Computed values

Q: What does WC give for trigonal Mg2Ti4CN (#164) (uniaxially strained by -3% along [0001])?
A: The density of states within about 0.2 eV of the Fermi level is 0.697 states/eV per atom.

Q: What does HSE06 hybrid DFT give for monoclinic Ba2SrIn2As4 (#12)?
A: The calculated smallest direct gap is 0.880 eV.

Task: estimate the DFT (PBEsol) result for orthorhombic ordered ZnSe0.125Te0.875 (#25) (remark: doubtful).
Answer: mean electronic relative permittivity 8.959 and long-wavelength refractive index (mean over directions) 2.993

Q: What does HSE06 hybrid DFT give for orthorhombic Sr3SnH2 (#63)?
A: The calculated band gap is 0.57 eV.

Q: What does HSEsol give for cubic NbCoCu4 (#216)?
A: The calculated band gap is 0.00 eV.

Task: estimate the r2SCAN meta-GGA result for tetragonal cadmium aluminum oxide (#111).
Answer: shear modulus (Hill average) 39.80 GPa, Young's modulus (Hill average) 107.1 GPa, elastic constant C11 145.6 GPa, elastic constant C12 116.0 GPa and elastic constant C13 82.85 GPa

Task: estimate the DFT (PBEsol) result for rhombohedral NiMn2TiO6 (#146).
Answer: elastic constant C44 56.63 GPa, largest spin moment on one atom 3.649 μB, Poisson's ratio (Hill average) 0.349, longitudinal speed of sound in a polycrystal 7.369 km/s, transverse speed of sound in a polycrystal 3.549 km/s and elastic Debye temperature 555.7 K

Task: estimate the DFT-LDA result for MgYNi4 (F-43m).
Answer: density of states within about 0.2 eV of the Fermi level 0.867 states/eV per atom

Task: estimate the N12-SX result for rhombohedral LiScHf2O6 (#146) (in the unit cell of LiScPb2O6).
Answer: mean electron mass 1.72 m_e

Q: What does DFT (PBEsol) give for hexagonal TaMo2 (#194)?
A: The calculated band gap is 0.00 eV.

Task: estimate the optB86b-vdW result for UNiCu4 (F-43m).
Answer: calculated smallest direct gap 0.317 eV

Q: What does HSE06 hybrid DFT give for tetragonal MnRh5Cu2 (#139) ((100) biaxial strain, ε = -0.8%)?
A: The calculated band gap is 0.00 eV.

Q: What does DFT-LDA give for cubic CoCuSb (#216)?
A: The calculated band gap is 0.00 eV.

Task: estimate the r2SCAN meta-GGA result for hexagonal Ti2PtAl3 (#194) ((0001) biaxial strain, ε = +2%) (remark: doubtful).
Answer: net moment 0.47 μB/atom

Q: What does PET-OMAD-S (machine-learned potential) give for rhombohedral ordered Ga0.2Al0.8P0.8As0.2 (#160)?
A: The lowest optical phonon at the zone centre (negative if imaginary) is 52.91 cm⁻¹.

Q: What does SevenNet-l3i5 (machine-learned potential) give for trigonal Cd3Zn3Se5Te (#156)?
A: The energy of formation is -0.61 eV/atom.

Q: What does DFT-LDA give for B2 strontium monoxide (under an applied pressure of 5 GPa)?
A: The mean electron mass is 0.46 m_e.
Experiment gives SrO (Fm-3m) at ambient pressure an electron mass of 0.77 m_e (polaron, Hall mobility).

Task: estimate the HSEsol result for monoclinic CH5NS2 (#7) (under an applied pressure of 4 GPa).
Answer: calculated smallest direct gap 2.195 eV

Q: What does BEEF-vdW give for orthorhombic Sc3In5 (#65)?
A: The volume is 23.3 Å³/atom.

Task: estimate the PET-OMat-S (machine-learned potential) result for monoclinic Zn3Pt2Ga4 (#12).
Answer: energy of formation -0.29 eV/atom

Q: What does TM give for triclinic Sc3In3Sb2Te4 (#2) (remark: doubtful: it includes the strain energy of another functional's geometry)?
A: The energy of formation is -0.65 eV/atom.

Q: What does SevenNet-l3i5 (machine-learned potential) give for PdPt3Sn8 (Pm-3m)?
A: The energy of formation is -0.44 eV/atom.

Q: What does r2SCAN meta-GGA give for rhombohedral Co5In2Ni (#160) ((10-10) biaxial strain, ε = +2%)?
A: The net moment is 1.23 μB/atom.

Q: What does DFT (PBEsol) give for orthorhombic Co6Zn3Al2Ga (#65) (remark: without LO-TO splitting)?
A: The top optical phonon is 372 cm-1.

Task: estimate the rSCAN result for trigonal Pd2In3 (#164) ((0001) biaxial strain, ε = +2.4%).
Answer: density of states within about 0.2 eV of the Fermi level 0.295 states/eV per atom

Task: estimate the r2SCAN+rVV10 result for orthorhombic ordered SnSe0.5Te0.5 (#31) (ε = +2.4% along [100], all other strain components zero).
Answer: mean distance to the nearest neighbour 2.845 Å, shortest distance from Sn to its first shell of neighbours 2.731 Å and longest distance from Sn to its first shell of neighbours 2.974 Å

Task: estimate the r2SCAN-L result for TiTaGe (I4/mmm) (remark: doubtful: it includes the strain energy of another functional's geometry).
Answer: energy of formation -0.44 eV/atom

Task: estimate the WC result for orthorhombic RhPS (#31) (remark: doubtful: it includes the strain energy of another functional's geometry).
Answer: energy of formation -0.78 eV/atom

Task: estimate the BEEF-vdW result for tetragonal iron mononitride (#139).
Answer: calculated band gap 0.00 eV

Task: estimate the rMS-RPBEl result for hexagonal IrNi5 (#189) (+1.5% (0001) biaxial strain, out-of-plane dimension fixed).
Answer: density of states within about 0.2 eV of the Fermi level 1.317 states/eV per atom, spin polarisation near the Fermi level -59.54 % and largest spin moment on one atom 0.815 μB

Q: What does r2SCAN meta-GGA give for tetragonal Mg5CuIn (#123)?
A: The bulk modulus is 50 GPa.

Task: estimate the HSE06 hybrid DFT result for trigonal CsAlSe2O8 (#164) (under an applied pressure of 8 GPa).
Answer: calculated smallest direct gap 5.492 eV and median energy of the optical transitions 13.68 eV